Formula	Space group	Case	Theory	Remark	Result
Zr6CuTe2 (11-20) surface	P-62m, hexagonal	Zr-terminated, with 2 Zr beneath and, on the other side, terminated by 2 Zr, with CuTe2 beneath	DFT (r2SCAN)	-	averaged surface energy E_surf 1.48 J m⁻²; directionally averaged mean tensile surface stress f 1.2 N/m
WOF4 (tungsten oxide tetrafluoride)	I4, tetragonal	vacancy on the oxygen sublattice	r2SCAN+rVV10 with HSE06 band edges	further charges may be stable	emission bandwidth at room temperature for hole capture by a center of charge +1 0.81 eV
CaAl4 (112) surface	I4/mmm, tetragonal	Al-terminated, with CaAl2 beneath	DFT (r2SCAN)	-	vacuum work function 4.0 eV
InGaAlSb3	Imm2, orthorhombic	vacancy on the gallium sublattice	r2SCAN+rVV10 with HSE06 band edges	-	unpaired-spin count for q = +1 0.00; unpaired-spin count for q = -1 0.00; unpaired-spin count for q = -2 1; unpaired-spin count for q = -3 0.00
Heusler Co2ZrSn	Fm-3m	(100) surface, ending in 2 Co over ZrSn and, on the other side, ending in ZrSn over 2 Co	DFT (r2SCAN)	-	averaged surface energy E_surf 2.24 J m⁻²; directionally averaged mean tensile surface stress f 2.1 N/m
GeF2	Pnma	(211) surface, ending in half a plane of F over F, half a plane of Ge, half a plane of F and F	r2SCAN+rVV10	-	E − E_VBM of occupied surface states 0.44 eV; directionally averaged mean tensile surface stress f 0.0 N/m
Zr2InN	P6_3/mmc, hexagonal	dilute oxygen on the nitrogen site	DFT (r2SCAN)	with a chemical potential of -3.62 eV for the replaced atom	solution enthalpy referenced to the pure solute element -4.65 eV
Ba2LuO4 (101) surface	I4/mmm, tetragonal	terminated by a half layer of O, with Ba beneath	DFT (r2SCAN)	-	surface formation energy 0.8 J m⁻²
Ge3Te2Se (10-10) surface	P3m1, trigonal	terminated by a half layer of GeTe, with GeTe beneath, from the bulk band edges	r2SCAN+rVV10	-	conduction band minimum below the vacuum level 4.2 eV
w-BN	P63mc	C on N's site	r2SCAN with HSE06 band edges	-	FWHM at room temperature of the luminescence from electron capture by a centre of charge 0 0.50 eV
Sr2MgBiSb	Cmc2_1, orthorhombic	carbon on the bismuth site	r2SCAN+rVV10 with HSE06 band edges	further charges may be stable	unpaired-spin count for q = 0 1; unpaired-spin count for q = -1 0.00
θ-aluminium oxide	-	nickel hopping between interstitial positions, q = 0	DFT (r2SCAN)	this method missed its lab check	[0 1 0] migration barrier 0.44 eV